formula; system; theory; remark; result
nitrided SiO₂/Si(001); "Si atom (bonded to 2 N at 1.71 to 1.72 Å and 2 Si at 2.32 to 2.37 Å; bonded to the added N; 1.3 Å into the Si from the interface) at a regular Si-Si bond with added N (charge -1; 1.0 Å into the Si from the interface) in a stack"; PBEsol ΔSCF on HSE06 geometries; "atoms' shifts narrowly missed their lab check; one small model of the interface; the frozen core made Si's shifts 12% too large in test molecules"; "core-level Si 2p binding-energy shift (relative to the mean line inside the Si without the defect) 0.20 eV; initial-state part of the Si 2p shift (relative to the mean line inside the Si without the defect) -0.33 eV; final-state (screening) part of the Si 2p shift (relative to the mean line inside the Si without the defect) 0.53 eV"
SiO₂ on polar 4H-SiC surfaces; "Si atom (bonded to 3 C at 1.86 to 1.97 Å; 1.9 Å from the defect's centre; 6.4 Å into the 4H-SiC from the interface at the C face (000-1) of 4H-SiC) at a C vacancy (charge 0; 6.4 Å into the 4H-SiC from the interface at the Si face (0001) of 4H-SiC) in a stack"; r2SCAN ΔSCF on HSE06 geometries; "atoms' shifts narrowly missed their lab check; one small model of the interface; the frozen core made Si's shifts 12% too large in test molecules"; core-level Si 2p binding-energy shift (relative to the same atom without the defect) -0.50 eV
Si(001) with an overlayer of Si₄O₅N₂; "Si atom (bonded to 2 O at 1.65 to 1.68 Å, 1 N at 1.79 Å and 1 Si at 2.43 Å; 2.1 Å from the defect's centre; 1.5 Å into the amorphous Si4O5N2 from the interface) at an O vacancy with added H (charge +1; 0.1 Å into the Si from the interface) in a stack"; HSE06 ΔSCF; "atoms' shifts narrowly missed their lab check; one small model of the interface; the frozen core made Si's shifts 12% too large in test molecules; includes this model's interface dipole"; core-level Si 2p binding-energy shift (relative to the mean line inside the Si without the defect) 3.63 eV